Calculations on a (11-20) slab of trigonal Cd2HgSSe2 in #156 (8.5 Å slab) with r²SCAN+SOC (remark: doubtful: it includes the strain energy of another functional's geometry) yield a surface energy of 0.3 J/m2.
With r²SCAN, we obtain for a (010) slab of monoclinic Ag2HgS3SeSi in #8 (11.8 Å slab) a surface energy of 0.3 J/m2.
Calculations on a (100) slab of orthorhombic Br5CsMgRb2 in #71 (10.5 Å slab) with HISS (remark: doubtful: it includes the strain energy of another functional's geometry) yield a surface energy of 0.2 J/m2.
With GGA-PBEsol, we obtain for a (10-10) slab of trigonal Ba2MgSn6 in #164 (6.0 Å slab) a surface energy of 0.5 J/m2.
Calculations on a (11-20) slab of rhombohedral CrF6Rb in #148 (11.3 Å slab) with rMS-RPBEl (remark: doubtful: it includes the strain energy of another functional's geometry) yield a surface energy of 0.0 J/m2.
With MS0, we obtain for a (110) slab of tetragonal Al3AuRu2 in #123 (4.3 Å slab) (remark: doubtful: it includes the strain energy of another functional's geometry) a surface energy of 2.1 J/m2.
With r²SCAN, we obtain for a (010) slab of monoclinic Br3CsPd in #12 (16.1 Å slab) a surface energy of 0.1 J/m2.
With PET-MAD-S 1.6+D3(BJ) (machine-learned potential), we obtain for a (110) slab of tetragonal BaS4Sr3 in #123 (15.2 Å slab) a surface energy of 0.5 J/m2.
With GGA-PBEsol, we obtain for the (100) surface of ScNiSi3 in Cmmm (3.8 Å film) a surface energy of 1.7 J/m2.
Calculations on a (001) slab of orthorhombic GeMgSr in #62 (16.9 Å slab) with r²SCAN+D3(BJ) yield a surface energy of 0.9 J/m2.
Calculations on the (100) surface of HfPt7 in I4/mmm (9.9 Å film) with PET-OMat-S (machine-learned potential) yield a surface energy of 2.0 J/m2.
With HSE, we obtain for a (001) slab of tetragonal CaGe2Pd4 in #136 (9.6 Å slab) (remark: doubtful: it includes the strain energy of another functional's geometry) a surface energy of 1.3 J/m2.
With GGA-PBEsol, we obtain for a (101) slab of tetragonal Ca3Mg4 in #139 (3.7 Å slab) a surface energy of 0.7 J/m2.
Calculations on the (11-20) surface of MnCuGa in P-6m2 (6.1 Å film) with GGA-PBEsol yield a surface energy of 1.7 J/m2.
Calculations on a (110) slab of tetragonal Ag3Sc2 in #139 (4.9 Å slab) with GGA-PBEsol yield a surface energy of 1.2 J/m2.
With PET-MAD-S 1.6 (machine-learned potential), we obtain for a (101) slab of tetragonal Ir5Pt in #123 (10.6 Å slab) a surface energy of 2.6 J/m2.
With HSE, we obtain for a (010) slab of orthorhombic B4OsPu in #65 (14.1 Å slab) (remark: not the ground state; doubtful: it includes the strain energy of another functional's geometry) a surface energy of 2.8 J/m2.
Calculations on a (110) slab of tetragonal Cu5Rh in #123 (11.0 Å slab) with r²SCAN yield a surface energy of 1.9 J/m2.
Calculations on a (11-20) slab of rhombohedral Ca2CuNi in #160 (4.0 Å slab) with MACE-MPA-0 (machine-learned potential) yield a surface energy of 0.7 J/m2.
With MACE-MPA-0 (machine-learned potential), we obtain for a (110) slab of tetragonal CoFe2Ni4 in #139 (3.5 Å slab) a surface energy of 2.2 J/m2.
With r²SCAN, we obtain for a (110) slab of cubic RuTi3 in #225 (6.6 Å slab) a surface energy of 2.1 J/m2.
With GGA-PBEsol, we obtain for the (100) surface of Zr5In in Cmmm (4.4 Å film) a surface energy of 1.6 J/m2.
With LDA+U, we obtain for a (10-10) slab of trigonal Bi2Li3Sm in #164 (4.1 Å slab) (remark: doubtful: it includes the strain energy of another functional's geometry) a surface energy of 0.8 J/m2.
Calculations on the (11-20) surface of SrHOCl in P63mc (4.1 Å film) with AM05 (remark: doubtful: it includes the strain energy of another functional's geometry) yield a surface energy of 0.5 J/m2.